Within r2SCAN meta-GGA, trigonal AgCuF6 (P312) is found to have a vibrational free energy at 50 K of 53 meV per atom, a vibrational free energy at 100 K of 51 meV per atom, a vibrational free energy at 200 K of 40 meV per atom, a vibrational free energy at 298 K of 21 meV per atom, a vibrational free energy at 600 K of -78 meV per atom and a vibrational free energy at 1000 K of -265 meV per atom.
TmWO4Cl (P-1) was studied in r2SCAN meta-GGA, where its vibrational free energy at 50 K equals 62 meV per atom, its vibrational free energy at 100 K equals 59 meV per atom, its vibrational free energy at 200 K equals 45 meV per atom, its vibrational free energy at 298 K equals 23 meV per atom, its vibrational free energy at 600 K equals -81 meV per atom and its vibrational free energy at 1000 K equals -275 meV per atom.
cubic Ra2MgMoO6 (Fm-3m) was studied in r2SCAN meta-GGA, where its vibrational free energy at 50 K equals 57 meV per atom, its vibrational free energy at 100 K equals 55 meV per atom, its vibrational free energy at 200 K equals 44 meV per atom, its vibrational free energy at 298 K equals 24 meV per atom, its vibrational free energy at 600 K equals -73 meV per atom and its vibrational free energy at 1000 K equals -259 meV per atom.
Within r2SCAN+rVV10, Cs2GeSe4 (C2/m) is found to have a vibrational free energy at 50 K of 19 meV per atom, a vibrational free energy at 100 K of 11 meV per atom, a vibrational free energy at 200 K of -21 meV per atom, a vibrational free energy at 298 K of -64 meV per atom, a vibrational free energy at 600 K of -239 meV per atom and a vibrational free energy at 1000 K of -531 meV per atom.
LuScO3 (P63cm) was studied in r2SCAN meta-GGA, where its vibrational free energy at 50 K equals 64 meV per atom, its vibrational free energy at 100 K equals 62 meV per atom, its vibrational free energy at 200 K equals 53 meV per atom, its vibrational free energy at 298 K equals 37 meV per atom, its vibrational free energy at 600 K equals -50 meV per atom and its vibrational free energy at 1000 K equals -222 meV per atom.
monoclinic InAl2Sb3 (Cc) was studied in r2SCAN+rVV10, where its vibrational free energy at 50 K equals 31 meV per atom, its vibrational free energy at 100 K equals 26 meV per atom, its vibrational free energy at 200 K equals 4 meV per atom, its vibrational free energy at 298 K equals -28 meV per atom, its vibrational free energy at 600 K equals -170 meV per atom and its vibrational free energy at 1000 K equals -417 meV per atom.
Within r2SCAN meta-GGA, Zn4B6O12Te (I-43m) is found to have a vibrational free energy at 50 K of 103 meV per atom, a vibrational free energy at 100 K of 102 meV per atom, a vibrational free energy at 200 K of 96 meV per atom, a vibrational free energy at 298 K of 85 meV per atom, a vibrational free energy at 600 K of 23 meV per atom and a vibrational free energy at 1000 K of -110 meV per atom.
Within r2SCAN meta-GGA, orthorhombic Mg5(BO3)3F (Pnma) is found to have a vibrational free energy at 50 K of 97 meV per atom, a vibrational free energy at 100 K of 97 meV per atom, a vibrational free energy at 200 K of 92 meV per atom, a vibrational free energy at 298 K of 82 meV per atom, a vibrational free energy at 600 K of 20 meV per atom and a vibrational free energy at 1000 K of -112 meV per atom.
Within r2SCAN meta-GGA, rhombohedral CaSnS3 (R-3) is found to have a vibrational free energy at 50 K of 36 meV per atom, a vibrational free energy at 100 K of 33 meV per atom, a vibrational free energy at 200 K of 17 meV per atom, a vibrational free energy at 298 K of -9 meV per atom, a vibrational free energy at 600 K of -132 meV per atom and a vibrational free energy at 1000 K of -355 meV per atom.
trigonal Ba3P6O6N8 (P-3) was studied in r2SCAN meta-GGA, where its vibrational free energy at 50 K equals 98 meV per atom, its vibrational free energy at 100 K equals 96 meV per atom, its vibrational free energy at 200 K equals 89 meV per atom, its vibrational free energy at 298 K equals 75 meV per atom, its vibrational free energy at 600 K equals 4 meV per atom and its vibrational free energy at 1000 K equals -140 meV per atom.
rhombohedral BaNiCr2O8 (R-3) was studied in r2SCAN+U, where its vibrational free energy at 50 K equals 74 meV per atom, its vibrational free energy at 100 K equals 72 meV per atom, its vibrational free energy at 200 K equals 61 meV per atom, its vibrational free energy at 298 K equals 43 meV per atom, its vibrational free energy at 600 K equals -47 meV per atom and its vibrational free energy at 1000 K equals -219 meV per atom.
Within r2SCAN meta-GGA, SrLaMgRuO6 (Pc) is found to have a vibrational free energy at 50 K of 61 meV per atom, a vibrational free energy at 100 K of 60 meV per atom, a vibrational free energy at 200 K of 50 meV per atom, a vibrational free energy at 298 K of 32 meV per atom, a vibrational free energy at 600 K of -59 meV per atom and a vibrational free energy at 1000 K of -236 meV per atom.
orthorhombic GaCrSe3 (Pnma) was studied in r2SCAN meta-GGA, where its vibrational free energy at 50 K equals 32 meV per atom, its vibrational free energy at 100 K equals 28 meV per atom, its vibrational free energy at 200 K equals 9 meV per atom, its vibrational free energy at 298 K equals -21 meV per atom, its vibrational free energy at 600 K equals -154 meV per atom and its vibrational free energy at 1000 K equals -391 meV per atom.
hexagonal NaSnN (P63mc) was studied in r2SCAN+rVV10, where its vibrational free energy at 50 K equals 48 meV per atom, its vibrational free energy at 100 K equals 45 meV per atom, its vibrational free energy at 200 K equals 32 meV per atom, its vibrational free energy at 298 K equals 9 meV per atom, its vibrational free energy at 600 K equals -100 meV per atom and its vibrational free energy at 1000 K equals -302 meV per atom.
cubic CuCr2Te4 (Fd-3m) was studied in r2SCAN+rVV10, where its vibrational free energy at 50 K equals 26 meV per atom, its vibrational free energy at 100 K equals 21 meV per atom, its vibrational free energy at 200 K equals -1 meV per atom, its vibrational free energy at 298 K equals -35 meV per atom, its vibrational free energy at 600 K equals -181 meV per atom and its vibrational free energy at 1000 K equals -435 meV per atom.
CrZrSnO6 (P42nm) was studied in r2SCAN+U, where its vibrational free energy at 50 K equals 69 meV per atom, its vibrational free energy at 100 K equals 68 meV per atom, its vibrational free energy at 200 K equals 60 meV per atom, its vibrational free energy at 298 K equals 46 meV per atom, its vibrational free energy at 600 K equals -35 meV per atom and its vibrational free energy at 1000 K equals -196 meV per atom.
hexagonal La3AgSnSe7 (P63) was studied in r2SCAN+rVV10, where its vibrational free energy at 50 K equals 22 meV per atom, its vibrational free energy at 100 K equals 16 meV per atom, its vibrational free energy at 200 K equals -9 meV per atom, its vibrational free energy at 298 K equals -46 meV per atom, its vibrational free energy at 600 K equals -204 meV per atom and its vibrational free energy at 1000 K equals -472 meV per atom.
triclinic As2Te2S (P-1) was studied in r2SCAN+rVV10, where its vibrational free energy at 50 K equals 25 meV per atom, its vibrational free energy at 100 K equals 18 meV per atom, its vibrational free energy at 200 K equals -9 meV per atom, its vibrational free energy at 298 K equals -47 meV per atom, its vibrational free energy at 600 K equals -207 meV per atom and its vibrational free energy at 1000 K equals -477 meV per atom.
Within r2SCAN+U, trigonal FePO4 is found to have a vibrational free energy at 50 K of 90 meV per atom, a vibrational free energy at 100 K of 88 meV per atom, a vibrational free energy at 200 K of 78 meV per atom, a vibrational free energy at 298 K of 62 meV per atom, a vibrational free energy at 600 K of -18 meV per atom and a vibrational free energy at 1000 K of -176 meV per atom.
Cs2MoCl6 (Fm-3m) was studied in r2SCAN+U+rVV10, where its vibrational free energy at 50 K equals 25 meV per atom, its vibrational free energy at 100 K equals 19 meV per atom, its vibrational free energy at 200 K equals -7 meV per atom, its vibrational free energy at 298 K equals -43 meV per atom, its vibrational free energy at 600 K equals -199 meV per atom and its vibrational free energy at 1000 K equals -464 meV per atom.
Within r2SCAN+U, rhombohedral Cu2NiMn3O8 (R-3m) is found to have a vibrational free energy at 50 K of 66 meV per atom, a vibrational free energy at 100 K of 64 meV per atom, a vibrational free energy at 200 K of 57 meV per atom, a vibrational free energy at 298 K of 42 meV per atom, a vibrational free energy at 600 K of -40 meV per atom and a vibrational free energy at 1000 K of -205 meV per atom.
kononovite (NaMg(SO4)F) was studied in r2SCAN meta-GGA, where its vibrational free energy at 50 K equals 83 meV per atom, its vibrational free energy at 100 K equals 82 meV per atom, its vibrational free energy at 200 K equals 73 meV per atom, its vibrational free energy at 298 K equals 57 meV per atom, its vibrational free energy at 600 K equals -25 meV per atom and its vibrational free energy at 1000 K equals -185 meV per atom.
Within r2SCAN+rVV10, tetragonal CsMgSb (P4/nmm) is found to have a vibrational free energy at 50 K of 21 meV per atom, a vibrational free energy at 100 K of 13 meV per atom, a vibrational free energy at 200 K of -15 meV per atom, a vibrational free energy at 298 K of -55 meV per atom, a vibrational free energy at 600 K of -222 meV per atom and a vibrational free energy at 1000 K of -503 meV per atom.
cubic AlCr4S8 (F-43m) was studied in r2SCAN meta-GGA, where its vibrational free energy at 50 K equals 45 meV per atom, its vibrational free energy at 100 K equals 42 meV per atom, its vibrational free energy at 200 K equals 30 meV per atom, its vibrational free energy at 298 K equals 7 meV per atom, its vibrational free energy at 600 K equals -102 meV per atom and its vibrational free energy at 1000 K equals -304 meV per atom.
Within r2SCAN+U, ErCu3Fe4O12 (Im-3) is found to have a vibrational free energy at 50 K of 67 meV per atom, a vibrational free energy at 100 K of 66 meV per atom, a vibrational free energy at 200 K of 57 meV per atom, a vibrational free energy at 298 K of 42 meV per atom, a vibrational free energy at 600 K of -42 meV per atom and a vibrational free energy at 1000 K of -208 meV per atom.
hexagonal SrIn2P2 (P63/mmc) was studied in r2SCAN+rVV10, where its vibrational free energy at 50 K equals 31 meV per atom, its vibrational free energy at 100 K equals 27 meV per atom, its vibrational free energy at 200 K equals 7 meV per atom, its vibrational free energy at 298 K equals -24 meV per atom, its vibrational free energy at 600 K equals -160 meV per atom and its vibrational free energy at 1000 K equals -400 meV per atom.
Within r2SCAN+rVV10, monoclinic Bi2OS2 (C2/m) is found to have a vibrational free energy at 50 K of 36 meV per atom, a vibrational free energy at 100 K of 30 meV per atom, a vibrational free energy at 200 K of 9 meV per atom, a vibrational free energy at 298 K of -23 meV per atom, a vibrational free energy at 600 K of -160 meV per atom and a vibrational free energy at 1000 K of -402 meV per atom.
orthorhombic SrY2S4 (Pnma) was studied in r2SCAN meta-GGA, where its vibrational free energy at 50 K equals 34 meV per atom, its vibrational free energy at 100 K equals 31 meV per atom, its vibrational free energy at 200 K equals 14 meV per atom, its vibrational free energy at 298 K equals -14 meV per atom, its vibrational free energy at 600 K equals -141 meV per atom and its vibrational free energy at 1000 K equals -369 meV per atom.
wurtzite-derived Mg2PN3 was studied in r2SCAN meta-GGA, where its vibrational free energy at 50 K equals 95 meV per atom, its vibrational free energy at 100 K equals 94 meV per atom, its vibrational free energy at 200 K equals 90 meV per atom, its vibrational free energy at 298 K equals 80 meV per atom, its vibrational free energy at 600 K equals 20 meV per atom and its vibrational free energy at 1000 K equals -111 meV per atom.
InPSe3S (P1) was studied in r2SCAN+rVV10, where its vibrational free energy at 50 K equals 35 meV per atom, its vibrational free energy at 100 K equals 29 meV per atom, its vibrational free energy at 200 K equals 8 meV per atom, its vibrational free energy at 298 K equals -24 meV per atom, its vibrational free energy at 600 K equals -163 meV per atom and its vibrational free energy at 1000 K equals -406 meV per atom.
Within r2SCAN meta-GGA, monoclinic LaBiO4 (C2/c) is found to have a vibrational free energy at 50 K of 56 meV per atom, a vibrational free energy at 100 K of 53 meV per atom, a vibrational free energy at 200 K of 42 meV per atom, a vibrational free energy at 298 K of 22 meV per atom, a vibrational free energy at 600 K of -78 meV per atom and a vibrational free energy at 1000 K of -267 meV per atom.
GaAlO3 (Pna21) was studied in r2SCAN meta-GGA, where its vibrational free energy at 50 K equals 81 meV per atom, its vibrational free energy at 100 K equals 81 meV per atom, its vibrational free energy at 200 K equals 75 meV per atom, its vibrational free energy at 298 K equals 64 meV per atom, its vibrational free energy at 600 K equals -5 meV per atom and its vibrational free energy at 1000 K equals -149 meV per atom.